Calculated properties

crystal & symmetry & case & method & remark & result \\
\hline
a-InGaZnO$_4$ & - & O atom (neighbours Ga at 1.84 Å (which has 4 O), Zn at 1.95 Å (4 O), In at 2.07 Å (5 O)), defect-free quenched configuration #2, spectral broadening 1 eV, measured ZnO peak used as the energy calibration standard & r2SCAN with half a core hole & such values missed their lab check; a learned potential made the glass & onset energy of the oxygen K-edge NEXAFS spectrum at the 0.25 Mb level 531.83 eV; O K-edge XAS centroid (528–548 eV) 539.11 eV; position of the 1st of 4 absorption peaks at the O K edge 535.5 eV; O K-edge absorption peak energy (2nd of 4 peaks) 538.4 eV; E$_{peak}$ (O K-edge absorption, peak 3 of 4) 543.7 eV; position of the 4th of 4 absorption peaks at the O K edge 546.9 eV \\
Ta2C & P-3m1 & Ni migration by the vacancy mechanism, on Ta's site, paired with a vacancy of Ta & HSE06 on r2SCAN geometries & not checked against measurements; a hybrid on so coarse a k-mesh is unreliable in a metal; activation energies built on it missed their lab check & migration barrier within the (001) plane 3.53 eV \\
Cu2O(100) with 5.6 bridging OH per nm² (a model of copper's native oxide) versus amorphous Si3N4 with 4.3 NH2 and 4.3 NH per nm² & - & initial uptake of MoF6 with no inhibitor, precursor supplied at 10 Pa & transition-state theory on HSE06-D3(BJ)//r2SCAN+rVV10 (no better than guessing on published processes) & r2SCAN+rVV10 missed its lab check on sticking probabilities; first steps on ideal surfaces, not a film's selectivity; one patch of a glass that a learned potential made; the slab has a lower form; this approach missed its lab check on selectivity & decades of uptake selectivity, oxidised Cu over Si$_3$N$_4$, at 250 °C 0.7; decades of uptake selectivity, oxidised Cu over Si$_3$N$_4$, at 400 °C 1.6; decades of uptake selectivity, oxidised Cu over Si$_3$N$_4$, at 550 °C 2.2 \\
wurtzite GaN & - & $\mathrm{P_{N}}$ center, charge +1, spin 1/2, about C1 symmetry, nucleus: Ga with 4 N at 1.92 to 1.97 Å, 4.98 Å from the atom with the most spin & DD-PBE0 on HSE06 geometries & - & nuclear quadrupole coupling constant (NQCC) of gallium-69 11.0 MHz; Voronoi atomic spin population ρ 0.004 electrons \\
2-atom aluminum nucleus on the clean MgO(100) surface & - & lowest-energy flat-lying configuration & r2SCAN+rVV10 & - & min. d(Al–Al), intracluster 2.74 angstrom; shortest bond length to surface O 1.93 angstrom; net atomic charge summed over the cluster, Bader method 0.25 e; μ$_{spin}$(cluster), Hirshfeld 0.0 μB; energy to detach the cluster from the support with its shape held frozen (positive if bound) 2.63 eV \\
2×1-reconstructed Si(001), otherwise H-terminated & - & reaction Ga(CH3)3(g) → Ga(CH3)2* + CH3* (dissociative adsorption; Ga(CH3)2 goes to the Ge atom and CH3 to the Si atom) at the two atoms of one dimer (bare Si and bare Ge), A = 2.36 nm² per surface cell & r2SCAN+rVV10 & - & ZPE(adsorbed state before reaction) − ZPE(separated reactants) 0.04 eV; ZPE contribution to the overall reaction energy, from the separated reactants to the product 0.08 eV \\
gaseous CrO2Br⁺ & - & singlet, cation of: bromodioxochromium & r2SCAN-D4//ωB97X-D3(BJ) & a ground state's spin is unsure & S–T gap E$_{triplet}$ − E$_{singlet}$ (without ZPVE) 1.11 eV \\
Mo (110), bare & - & reaction MoO2Cl2 → MoO2Cl* + Cl* at a full inhibitor layer of (diethylamino)trimethylsilane (bound by SiMe3(NEt2) → C4H10N* + SiC3H9*; 1.3 per nm²), A = 1.54 nm² per cell & optB88-vdW//r2SCAN+rVV10 & not checked against measurements; the inhibitors move aside, over an unknown barrier & reaction energy to the adsorbed products, relative to the separated reactants -3.99 eV \\
zinc-blende GaAs & F$\bar{4}$3m, cubic & $\mathrm{C_{Ga}}$ center, under the most favourable growth conditions for the dopant, Δμ_C = 0 eV and Δμ_Ga = -0.9 eV relative to the elemental phases & r2SCAN with HSE06 band edges & not checked against measurements & defect formation energy of the +1 charge state for E$_F$ at the valence band edge 3.37 eV; defect formation energy of the 0 charge state for E$_F$ at the valence band edge 4.28 eV; defect formation energy of the -1 charge state for E$_F$ at the valence band edge 5.51 eV; midgap formation energy 4.04 eV \\
Ru (0001), bare & - & reaction HfCl4 → HfCl3* + Cl* at a full inhibitor layer of pivalic acid (bound by tBuCOOH → C5H9O2* + ½ H2; 3.8 per nm²), less one molecule per cell,, 1.57 nm² supercell, gas pressure 10 Pa & transition-state theory on r2SCAN+rVV10 & not checked against measurements; from a constrained structure, not a true saddle; the inhibitors move aside, over an unknown barrier; the rate leaves out the wait in a deeper state, so may be far too fast; the top may be a constrained point on the way into the layer; with estimated vibrations & log10 of the site-normalized net reaction rate in s⁻¹ at 150 °C, with competing channels neglected -0.5; log10 of the site-normalized net reaction rate in s⁻¹ at 250 °C, with competing channels neglected -0.3; log10 of the site-normalized net reaction rate in s⁻¹ at 350 °C, with competing channels neglected -0.2 \\
isolated system of one neutral carbon atom and one neutral barium atom & - & lowest electronic state found, relative to the separated-atom limit & scalar-relativistic r2SCAN & not checked against measurements & interaction energy ΔE$_{int}$ at 1 Å 62.06 eV; interaction energy ΔE$_{int}$ at 1.1 Å 37.83 eV; interaction energy ΔE$_{int}$ at 1.2 Å 22.41 eV; interaction energy ΔE$_{int}$ at 1.3 Å 12.76 eV; interaction energy ΔE$_{int}$ at 1.4 Å 6.723 eV; interaction energy ΔE$_{int}$ at 1.5 Å 2.939 eV \\
gaseous CoH(CO)4⁺ & - & doublet, cation of: tetracarbonylhydridocobalt & ωB97X-D3(BJ) & - & Hirshfeld spin population per carbonyl ligand (minimum value) 0.01; highest Hirshfeld spin population on one carbonyl ligand 0.03 \\
a-Al$_2$O$_3$ (7.2 OH/nm²) & - & reaction Ru(tmm)(CO)3 → Ru(tmm)(CO)2* + CO (Ru(tmm)(CO)3 = tricarbonyl(trimethylenemethane)ruthenium), 1.11 nm² supercell, gas pressure 10 Pa & transition-state theory on r2SCAN+rVV10 & this method missed its lab check on sticking probabilities; a lower path may exist; one patch of a glass that a learned potential made; the slab has a lower form & log10 of the site-normalized net reaction rate in s⁻¹ at 150 °C, with competing channels neglected -10.4; log10 of the site-normalized net reaction rate in s⁻¹ at 250 °C, with competing channels neglected -8.5; log10 of the site-normalized net reaction rate in s⁻¹ at 350 °C, with competing channels neglected -7.1; log10 of the site-normalized net reaction rate in s⁻¹ at 450 °C, with competing channels neglected -6.2 \\
a Ga dangling bond (backed by three As) with added H near the interface of HfO2 on GaAs(110) & - & 0.9 Å into the GaAs from interface 2, the lower (110) face of GaAs against HfO2 & DFT-r2SCAN & one site in one model; a lower structure may be missing; not checked against measurements & binding energy (positive if bound) relative to interstitial H 6.4 Å into the GaAs (Fermi level at the VBM of GaAs) 0.96 eV; binding energy (positive if bound) relative to interstitial H 6.4 Å into the GaAs (Fermi level at mid-gap of GaAs) 1.81 eV; binding energy (positive if bound) relative to interstitial H 6.4 Å into the GaAs (Fermi level at the CBM of GaAs) 1.98 eV \\
a-InGaZnO (In:Ga:Zn = 1:3:6) & - & Zn atom (bonded to 3 O; to 4 O without the defect; 2.89 Å from the defect) at interstitial H (charge +1; as a hydroxyl; nearest metals Zn at 2.4 Å, Zn at 2.5 Å, Zn at 2.6 Å, Zn at 2.8 Å and Zn at 2.9 Å) & DFT-r2SCAN & not checked against measurements; a learned potential made the glass; includes a lasting rearrangement of the glass; without the cell's charged background, about 0.2 eV higher per unit of positive charge; with the core hole its sign may differ & Zn 1s BE shift (initial state only) vs. mean Zn BE of the defect-free film 0.27 eV; Zn 1s binding energy shift in the initial-state approximation, relative to the same atom without the defect 0.17 eV \\
C & Fd-3m & S on C's site, in its lowest form at each charge & DFT-HSE06 & - & lowest eigenvalue of the elastic dipole tensor in charge state 0 (positive for lattice expansion) -0.5 eV; P$_2$ (q = 0), elastic dipole tensor eigenvalue with P$_1$ ≤ P$_2$ ≤ P$_3$ (positive for expansion) 13.6 eV; maximum eigenvalue of the elastic dipole tensor P$_{ij}$ for q = 0 (positive = expansive) 59.4 eV \\
gaseous Cu(SMe2) & - & name: (dimethyl sulfide)copper & ωB97M-V//ωB97X-D3(BJ) & not checked against measurements & adiabatic ionisation energy 5.53 eV \\
CoSi$_2$/N/CoSi$_2$ stack (fluorite (111) leads, both Si-terminated, 11.4 N atoms/nm²) & - & bottom to top, close-packed rows parallel, leads twinned & r2SCAN + Landauer transport & this method missed its lab check on sharp joins of pure metals; an idealized interface; a lower structure may exist & area-normalized resistance 10.1 fΩ m²; average electron reflection coefficient 89.3 %; Landauer conductance per unit cross-sectional area 0.08861 ×10¹⁵ S/m² \\
SOF → SF + O (gas phase) & - & - & ωB97M-V//ωB97X-D3(BJ) & not checked against measurements & D_0 5.37 eV \\
rock salt AlN with Sc on 50% of the cation sites & - & stress-free, one quasi-random Al24Sc24N48 cell & r2SCAN+rVV10 & - & mean net Bader charge of Al 2.52 e; mean net Bader charge of Sc 1.89 e; mean net Bader charge of N -2.20 e \\
atomic O on H/Ge(111) with a single H bonded to each top Ge atom & - & coverage 0.80 per nm², reacted: OH (with H from the surface, on Ge) & HSE06-D3//r2SCAN+rVV10 & not checked against measurements; other products may be lower & reactive adsorption energy from the gas (negative if exothermic) -5.23 eV \\
reaction Ir(acac)* → Ir* + acac* on Al/Ir-terminated IrAl(110) & - & acac: acetylacetonate & rev-vdW-DF2 & this method puts whole depositions too far uphill & Δ$_r$E for separately adsorbed species 0.07 eV \\
gas-phase dissociative electron attachment e⁻ + Si(SiMe3)Cl2 → SiCl2⁻ + SiMe3 & - & - & r2SCAN-D4//ωB97X-D3(BJ) & not checked against measurements & thermodynamic threshold energy at 0 K 0.58 eV \\
hydroxylated monoclinic ZrO$_2$ ($\bar{1}$11) facet with 4.5 μ-OH groups per nm² & - & surface Zr atom (bonded to 6 O, and to N of the adsorbate; 1.5 Å below the adsorbate-free surface's top heavy atom; one of 2 alike) beside the adsorbed product of the step O-H* + Zr(NMe2)4 → O-Zr(NMe2)3* + HNMe2, at a coverage of 0.75/nm² & PBEsol ΔSCF on r2SCAN+rVV10 geometries & its lab check passed, but had no case like this; its calibration, in a metal, may not carry over; the product may have lower forms; less sure for a transition metal in a compound & Zr 3d5/2 core-electron binding energy (CEBE) from the adsorbate-free substrate's vacuum level on a scale anchored to one measured line 185.69 eV \\
a-InGaZnO (In:Ga:Zn = 2:1:1) & - & In atom (bonded to 5 O; 3.34 Å from the defect) at interstitial H (charge -1; as H on metal; nearest metals Ga at 1.6 Å, Zn at 2.4 Å, In at 2.7 Å, In at 3.3 Å and In at 3.3 Å) & DFT-r2SCAN & such values missed their lab check, which had only other elements; a learned potential made the glass; usually not the lowest form at this charge & C_Q(¹¹⁵In) 165 MHz; EFG asymmetry parameter η 0.28 \\
HfZrO$_4$ & Pc, monoclinic & $\mathrm{Si_{Hf}}$–$\mathrm{Vac_{O}}$ complex, ordered alloy, lowest-energy configuration for each charge state & DFT-HSE06 & not checked against measurements & relaxation volume in charge state 0 5.1 Å^3; dE_f/dε for biaxial strain in the (001) plane, tension positive, q = 0 -53 meV/%; strain derivative of the defect formation energy under uniaxial tension along [100], charge state 0 -39 meV/% \\
quartz (SiO$_2$) & P3$_2$21, trigonal & $\mathrm{H_{i}}$–$\mathrm{O_{i}}$ complex, spin state with total moment 1 μB for defect charge 0 and 0 μB for defect charge -1, metastable form of the defect at charge 0 & DFT-HSE06 & - & generalised configuration coordinate offset ΔQ between the 0 and -1 charge states 6.72 amu^½ Å; largest shift in atomic position between the relaxed 0 and -1 charge states 0.79 angstrom \\
AlN & F$\bar{4}$3m, cubic & iron replacing aluminum at the intrinsic stacking fault on the (111) plane, defect charge of 0 & DFT-r2SCAN & - & Bader charge of Fe at the site nearest the fault plane 1.52 e; nearest-neighbour distance of Fe at the site closest to the fault plane 1.948 angstrom; iron Bader net charge away from the fault (bulk-like site) 1.50 e; nearest-neighbor distance of Fe far from the fault 1.955 angstrom; defect relaxation volume away from the fault, in the bulk-like region 2.3 Å^3 \\
Ir2Si-terminated MnP-type IrSi(101) / 7 atomic planes of N-terminated rock-salt TiN(111) / Ir2Si-terminated MnP-type IrSi(101) junction & - & layers given from bottom to top, coincidence supercell of 4:14:4 surface cells, strain ≤ 1.5%, close-packed directions rotated by 9° then 9° from one crystal to the next, both leads in the same orientation & DFT-r2SCAN & this method missed its lab check; an idealized interface & work of adhesion (between the lower IrSi and the TiN) 1.96 J/m²; work of adhesion of the top IrSi on TiN 1.95 J m⁻² \\
gaseous Ni(MeCp)⁺ & - & triplet, cation of: (methylcyclopentadienyl)nickel & ωB97X-D3(BJ) & a ground state's spin is unsure & Hirshfeld charge of the nickel atom 0.57 e; Hirshfeld charge on the MeCp ligand 0.42 e; spin population (Hirshfeld) of the nickel atom 1.35; net spin on the CH₃C₅H₄ ligand in the Hirshfeld scheme 0.65 \\
gas-phase dissociative electron attachment e⁻ + VO(OMe)2 → V(OMe)2 + O⁻ & - & - & r2SCAN-D4//ωB97X-D3(BJ) & not checked against measurements & thermodynamic threshold energy at 0 K 4.93 eV \\
clean Si(001)-(2×1) & - & neutral C atom on Si's site, A = 2.36 nm² per surface cell & HSE06-D3(BJ)//r2SCAN+rVV10 & r2SCAN+rVV10 missed its lab check & segregation energy from layer 9 to layer 6, negative if favorable -0.05 eV \\